PET-OMAD-S (machine-learned potential) gives In₄PAs₂Sb (space group Cm, no. 8) a ΔHf of -0.1 eV/atom.